DFT results

diamond cubic Si in Fd-3m, vacancy of Si next to interstitial Li, charge +1, spin 1, about C3v symmetry, nucleus: Si with 4 Si at 2.35 to 2.39 Å, 6.68 Å from the atom with the most spin, mean of 3 alike
functional: r²SCAN on HSE06 geometries
Voronoi spin population of the atom: -0.011 electrons

hexagonal La2O3 in P-3m1, Y on La's site, charge -1, spin 1/2, about Cs symmetry, nucleus: La with 7 O at 2.37 to 2.86 Å, with the most spin
functional: PBEsol on HSE06 geometries
remark: the defect's images may have set the spin's place
Voronoi spin population of the atom: 0.082 electrons

ordered Hf$_{0.5}$Zr$_{0.5}$O$_{2}$ in Pc, F dopant on an O site paired with a Ti dopant on a Hf site, polar orthorhombic phase, Hf and Zr in alternate (001) planes, charge -1, spin 1, on the O site with 2 Hf and 1 Zr at a mean 2.11 Å, about C1 symmetry, nucleus: Hf with 7 O at 2.06 to 2.29 Å, 3.5 Å from the atom with the most spin
functional: HSE06
Voronoi spin population of the atom: 0.003 electrons
N$_{d}$↑ − N$_{d}$↓ in the atom's PAW sphere: 0.003 electrons

4H-SiC in P63mc, F on C's site next to vanadium (V, which isn't a vacancy) on Si's site, 4H polytype, charge 0, spin 1, on the hexagonal site of Si and the quasi-cubic site of C, about Cs symmetry, nucleus: V with 1 F at 1.95 Å and 3 C at 1.99 to 2.01 Å, part of the defect and with the most spin
functional: r²SCAN on HSE06 geometries
Voronoi spin population of the atom: 1.806 electrons

monoclinic hafnium(IV) oxide in P2$_{1}$/c, N dopant on an O site paired with the Cu interstitial, charge -1, spin 1/2, on the O site with 4 Hf at a mean 2.20 Å, about C1 symmetry, nucleus: Cu with 3 O at 1.97 to 2.24 Å, 1 N at 2.11 Å and 6 Hf at 2.63 to 2.82 Å, part of the defect and with the most spin
functional: DD-PBE0 on HSE06 geometries
remark: this charge is never the stable one
Voronoi spin population of the atom: 0.262 electrons

w-aluminium nitride, Li dopant on an Al site paired with a S dopant on a N site, charge +1, spin 1, about Cs symmetry, nucleus: S with 3 Al at 2.22 to 2.25 Å and 1 Li at 2.27 Å, part of the defect, 3.03 Å from the atom with the most spin
functional: PBEsol on HSE06 geometries
Voronoi spin population of the atom: 0.163 electrons

disilicon dinitride oxide in Cmc2$_{1}$, Al dopant on a Si site paired with an Al dopant on a Si site, charge -1, spin 1/2, about C1 symmetry, nucleus: Si with 1 O at 1.62 Å and 3 N at 1.71 to 1.73 Å, 1.73 Å from the atom with the most spin
functional: HSE06
Voronoi spin population of the atom: 0.005 electrons
N$_{s}$↑ − N$_{s}$↓ in the atom's PAW sphere: -0.004 electrons
integrated p spin density inside the atomic PAW sphere: -0.008 electrons
N$_{d}$↑ − N$_{d}$↓ in the atom's PAW sphere: 0.007 electrons

monoclinic ZrO2 in P21/c, Cl on O's site next to Mg on Zr's site, charge -2, spin 1/2, on the O site with 3 Zr at a mean 2.09 Å, about C1 symmetry, nucleus: Zr with 7 O at 2.07 to 2.27 Å, 3.18 Å from the atom with the most spin
functional: HSE06
Voronoi spin population of the atom: 0.176 electrons
N$_{s}$↑ − N$_{s}$↓ in the atom's PAW sphere: 0.011 electrons
integrated p spin density inside the atomic PAW sphere: 0.001 electrons
N$_{d}$↑ − N$_{d}$↓ in the atom's PAW sphere: 0.123 electrons
f-electron spin density integrated over the atomic PAW sphere: 0.001 electrons

α-quartz silicon(IV) oxide, B dopant on a Si site paired with a Zr dopant on a Si site, charge 0, spin 1/2, about C1 symmetry, nucleus: Si with 4 O at 1.60 to 1.62 Å, 3.32 Å from the atom with the most spin
functional: PBEsol on HSE06 geometries
Voronoi spin population of the atom: 0.000 electrons

cubic gallium monoarsenide, Ta interstitial, charge +1, spin 1, about C3v symmetry, nucleus: Ta with 4 Ga at 2.52 to 2.70 Å and 6 As at 2.83 to 2.89 Å, part of the defect and with the most spin
functional: PBEsol on HSE06 geometries
Voronoi spin population of the atom: 1.063 electrons

cubic yttrium sesquioxide in Ia-3, Al dopant on an Y site, charge +1, spin 1/2, on the Y site with 6 O at a mean 2.28 Å, about C1 symmetry, nucleus: Y with 6 O at 2.21 to 2.35 Å, 2.32 Å from the atom with the most spin
functional: r²SCAN on HSE06 geometries
Voronoi spin population of the atom: -0.007 electrons

α-gallium mononitride, As dopant on a N site paired with a F dopant on a N site, charge +1, spin 1/2, about C1 symmetry, nucleus: F with 3 Ga at 1.99 to 2.29 Å, part of the defect, 2.54 Å from the atom with the most spin
functional: HSE06
remark: this charge is never the stable one
Voronoi spin population of the atom: 0.100 electrons
N$_{s}$↑ − N$_{s}$↓ in the atom's PAW sphere: 0.010 electrons
integrated p spin density inside the atomic PAW sphere: 0.041 electrons